formula; system; functional; remark; result
gas-phase formation of Co(CH3)Cl and Al(CH3)2Cl from CoCl2 and Al(CH3)3 via ligand exchange; -; PBE0-D3(BJ)//ωB97X-D3(BJ); not checked against measurements; enthalpy change from reactants to products at 298 K -10.9 kJ mol⁻¹
gas-phase reaction MoO2Cl2 + NH3 → MoO2Cl(NH2) + HCl; -; r2SCAN-D4//PBE0-D3(BJ); not checked against measurements; reaction enthalpy change, ΔH_rxn (298 K) 45.6 kJ mol⁻¹
gas-phase reaction Al(CH3)2Cp → AlCp + C2H6; -; RPBE//PBE0-D3(BJ); not checked against measurements; molar enthalpy of reaction at 298 K 21.7 kJ mol⁻¹
gas-phase reaction Zn(OtBu)2 → Zn(OH)(OtBu) + Me2C=CH2; -; ωB97M(2)//PBE0-D3(BJ); not checked against measurements; reaction enthalpy change, ΔH_rxn (298 K) 63.2 kJ mol⁻¹
the gas-phase reaction Si(CH3)3(OCH3) + Si(NH2)(OSiH3)3 → Si(CH3)3(NH2) + Si(OCH3)(OSiH3)3; "second reactant: a molecular model of an amino group on oxide; surface modeled: silicon oxynitride"; PBE0-D3(BJ)//ωB97X-D3(BJ); not checked against measurements; enthalpy change from reactants to products at 298 K 3.0 kJ mol⁻¹
gas-phase reaction SiH3OCH3 → SiH2OCH3 + H; -; PBE0-D3(BJ); not checked against measurements; "molar enthalpy of reaction at 298 K 366.0 kJ mol⁻¹; ΔrS at 298 K, 1 bar 123 J/(mol K)"
the gas-phase ligand exchange GaF3 + SiH3N(CH3)2 → Ga(N(CH3)2)F2 + SiH3F; -; r2SCAN-D4//ωB97X-D3(BJ); not checked against measurements; enthalpy change from reactants to products at 298 K -57.5 kJ mol⁻¹
gas-phase reaction SnH3(NHtBu) → SnH3(NH2) + Me2C=CH2; -; CCSD(T)//PBE0-D3(BJ); not checked against measurements; reaction enthalpy change, ΔH_rxn (298 K) 63.5 kJ mol⁻¹
gas-phase reaction SiCl3OCH(CH3)2 → SiCl3OCHCH3 + CH3; -; rev-vdW-DF2//PBE0-D3(BJ); not checked against measurements; molar enthalpy of reaction at 298 K 361.0 kJ mol⁻¹
gas-phase reaction AsH2(NMe2) → AsH3 + MeN=CH2; -; ωB97M-V//PBE0-D3(BJ); not checked against measurements; "reaction enthalpy change, ΔH_rxn (298 K) 61.5 kJ mol⁻¹; Gibbs free energy of reaction at 298 K and 1 bar 17 kJ mol⁻¹; Gibbs free energy of reaction at 500 K and 1 bar -14 kJ mol⁻¹; Gibbs free energy of reaction at 700 K and 1 bar -43 kJ mol⁻¹"
gas-phase addition of SiH4 to MoOCl3 to form MoH(SiH3O)Cl3; -; CCSD(T)//ωB97X-D3(BJ); not checked against measurements; enthalpy change from reactants to products at 298 K -18.9 kJ mol⁻¹
the gas-phase ligand exchange TaF5 + SiH2Cl2 → TaHF4 + SiHCl2F; -; PBE0-D3(BJ)//ωB97X-D3(BJ); not checked against measurements; enthalpy change from reactants to products at 298 K 29.9 kJ mol⁻¹
gas-phase reaction S(NEtMe)2 → S(NHMe)(NEtMe) + C2H4; -; CCSD(T)//PBE0-D3(BJ); not checked against measurements; reaction enthalpy change, ΔH_rxn (298 K) 80.6 kJ mol⁻¹
gas-phase ligand exchange Rh(cod)Cp + AlH3 → RhH(cod) + AlH2Cp; cod: 1,5-cyclooctadiene; r2SCAN-D4//ωB97X-D3(BJ); not checked against measurements; enthalpy change from reactants to products at 298 K 117.1 kJ mol⁻¹
gas-phase reaction cyclo[C(CH(CH3)2)CH2CH2CH(CH3)CH2CH] → cyclo[C(CH(CH3)2)CH2CH2CH(CH3)CHCH] + H; -; r2SCAN+rVV10//PBE0-D3(BJ); not checked against measurements; molar enthalpy of reaction at 298 K 321.2 kJ mol⁻¹
gas-phase reaction P(OtBu)3 → P(OH)(OtBu)2 + Me2C=CH2; -; CCSD(T)//PBE0-D3(BJ); not checked against measurements; reaction enthalpy change, ΔH_rxn (298 K) 57.3 kJ mol⁻¹
the gas-phase reaction BH2(CF3) → BH + CHF3; -; CCSD(T)//PBE0-D3(BJ); not checked against measurements; reaction enthalpy change, ΔH_rxn (298 K) 313.9 kJ mol⁻¹
gas-phase abstraction Ta((CH3)3CN)(N(CH3)2)3 + H → Ta(CH3C(CH2)(CH3)N)(N(CH3)2)3 + H2; -; PBE0-D3(BJ)//ωB97X-D3(BJ); the same calculation in ωB97M-V missed its lab check on transition metals' reaction enthalpies; enthalpy change from reactants to products at 298 K -0.7 kJ mol⁻¹
gas-phase reaction SiMe2(NMe2)2 + H2O → SiMe2(NMe2)(OH) + HNMe2; -; PBE0-D3(BJ); not checked against measurements; "reaction enthalpy change, ΔH_rxn (298 K) -39.4 kJ mol⁻¹; molar reaction entropy Δ_rS_m at 298 K and 1 bar 30 J/(mol K)"
gas-phase abstraction Ru(C2H5)Cp(CO)2 + OH → Ru(C2H4)Cp(CO)2 + H2O; -; r2SCAN-D4//ωB97X-D3(BJ); the same calculation in ωB97M-V missed its lab check on transition metals' reaction enthalpies; enthalpy change from reactants to products at 298 K -118.9 kJ mol⁻¹
gas-phase reaction CoCp(C2H4)2 + NH3 → Co(NH2)(C2H4)2 + CpH; -; PBE0-D3(BJ); not checked against measurements; "reaction enthalpy change, ΔH_rxn (298 K) 113.2 kJ mol⁻¹; molar reaction entropy Δ_rS_m at 298 K and 1 bar 63 J/(mol K)"
gas-phase formation of Ti(C2H5)Br3 and Zn(C2H5)Br from TiBr4 and Zn(C2H5)2 via ligand exchange; -; CCSD(T)//ωB97X-D3(BJ); not checked against measurements; enthalpy change from reactants to products at 298 K -25.0 kJ mol⁻¹
gas-phase reaction SiF2(CH3)2 → SiF2CH3 + CH3; -; ωB97M(2)//PBE0-D3(BJ); -; molar enthalpy of reaction at 298 K 415.1 kJ mol⁻¹
silyl-transfer reaction Al(CH3)2Cl + SiH2Cl2 → Al(SiHCl2)(CH3)Cl + CH4 in the gas phase; -; r2SCAN-D4//ωB97X-D3(BJ); not checked against measurements; enthalpy change from reactants to products at 298 K -0.5 kJ mol⁻¹
the gas-phase protolysis MoO2Br2 + HN(CH3)2 → MoO2(N(CH3)2)Br + HBr; -; r2SCAN-D4//ωB97X-D3(BJ); the same calculation in ωB97M-V missed its lab check on transition metals' reaction enthalpies; enthalpy change from reactants to products at 298 K 12.6 kJ mol⁻¹
gas-phase abstraction Ru(PhEt)(chd) + OH → Ru(cyclo[CH2CHCHCHCHCH])(PhEt) + H2O; PhEt: ethylbenzene, chd: 1,3-cyclohexadiene; r2SCAN-D4//ωB97X-D3(BJ); the same calculation in ωB97M-V missed its lab check on transition metals' reaction enthalpies; enthalpy change from reactants to products at 298 K -133.9 kJ mol⁻¹
gas-phase reaction HfCp2Cl2 + SiH3NHSiH3 → Hf(N(SiH3)2)CpCl2 + CpH; "second reactant: a molecular model of an imide bridge; surface modeled: silicon nitride"; PW6B95-D3(BJ)//ωB97X-D3(BJ); not checked against measurements; enthalpy change from reactants to products at 298 K 57.6 kJ mol⁻¹
gas-phase reaction cyclo[C(CH2CH3)(SiH3)CHCHCHCH] → cyclo[C(CHCH3)CHCHCHCH] + SiH4; -; CCSD(T)//PBE0-D3(BJ); not checked against measurements; molar enthalpy of reaction at 298 K 96.2 kJ mol⁻¹
the gas-phase insertion Zn(CH3)2 + SiF2 → Zn(SiF2CH3)(CH3); -; ωB97M-V//ωB97X-D3(BJ); -; "enthalpy change from reactants to products at 298 K -155.8 kJ mol⁻¹; Gibbs free energy change for the reaction at 100 °C and 1 bar -100.5 kJ mol⁻¹; Gibbs free energy change for the reaction at 200 °C and 1 bar -85.3 kJ mol⁻¹; Gibbs free energy change for the reaction at 300 °C and 1 bar -70.3 kJ mol⁻¹; Gibbs free energy change for the reaction at 400 °C and 1 bar -55.4 kJ mol⁻¹"
gas-phase reaction Mo(PhMe)2 → Mo(cyclo[C(CH2)CHCHCHCHCH])(PhMe) + H; -; PBE0-D3(BJ); not checked against measurements; "molar enthalpy of reaction at 298 K 352.5 kJ mol⁻¹; ΔrS at 298 K, 1 bar 132 J/(mol K)"
silyl-transfer reaction SiCl(CH3)3 + SiH4 → CH3SiCl(CH3)SiH3 + CH4 in the gas phase; -; CCSD(T)//ωB97X-D3(BJ); not checked against measurements; enthalpy change from reactants to products at 298 K 12.6 kJ mol⁻¹
the gas-phase reaction MoOCl4 + SiH4 → Mo(O)HCl3 + SiH3Cl; -; PBE0-D3(BJ); not checked against measurements; "reaction enthalpy change, ΔH_rxn (298 K) -28.3 kJ mol⁻¹; molar reaction entropy Δ_rS_m at 298 K and 1 bar 32 J/(mol K)"